First-principles data

Q: What does r2SCAN give for a sheet of β-GaS (P63/mmc) (2 layers)?
A: The EA is 3.79 eV.

Task: estimate the LDA result for a 2D sheet of CSi (P-6m2, no. 187) (4-layer) (remark: doubtful).
Answer: EA 3.74 eV
Experiment gives CSi (4H, P63mc) an electron affinity of 3.5 eV (300 K).

Q: What does LAK give for a (11-20)-oriented surface of CsInO2 (P6_3/mmc, no. 194) (8.5 Å thick film)?
A: The EA is 1.57 eV.

Q: What does PBE give for the (010) surface of Sc2TiSiO7 (Cm) (8.7 Å film)?
A: The EA is 2.47 eV.

Task: estimate the PBEsol result for a (101)-oriented surface of defect stannite Ga2S4Zn (9.3 Å thick film).
Answer: EA 4.22 eV

Q: What does PBE give for the (010) surface of Sn2CdSeTe2 (P21/m) (4.4 Å film)?
A: The EA is 4.07 eV.

Q: What does PBEsol give for a 2D sheet of AlGa2In3Se3Te3 (remark: doubtful)?
A: The EA is 4.41 eV.

Task: estimate the LDA result for a (11-20)-oriented surface of ordered Ge0.75Si0.25 (P3m1, no. 156) (d_slab = 11.9 Å, hydrogen termination).
Answer: EA 3.23 eV

Task: estimate the PBE result for a (100)-oriented surface of H4K2Pt (I4/mmm, no. 139) (14.2 Å thick film).
Answer: EA 2.19 eV

Task: estimate the PBE result for a (11-20)-oriented surface of K4P2Zn (R-3m, no. 166) (11.3 Å thick film).
Answer: EA 2.15 eV

Q: What does PBEsol give for a (10-10)-oriented surface of wurtzite OZn (11.2 Å thick film)?
A: The EA is 5.00 eV.
In the lab, it shows an electron affinity of 4.6 eV (single crystal, (10-10) face, sputtered and annealed, extrapolated to time zero after annealing, ARUPS).

Task: estimate the HSE06 result for a (10-10)-oriented surface of NaSbSn (P6_3mc, no. 186) (3.7 Å thick film).
Answer: EA 3.86 eV

Task: estimate the r2SCAN result for a (111)-oriented surface of AsLi3 (Pm-3m, no. 221) (4.5 Å thick film).
Answer: EA 4.05 eV

Q: What does LDA give for a sheet of SnGeS2 (Pmc21) (3 layers) (remark: doubtful)?
A: The EA is 4.58 eV.

Task: estimate the PBEsol result for a (100)-oriented surface of CuLiS2 (Pnnm, no. 58) (5.8 Å thick film).
Answer: EA 5.40 eV

Q: What does PBEsol give for the (110) surface of SnSiO4 (C2221) (5.1 Å film)?
A: The EA is 5.59 eV.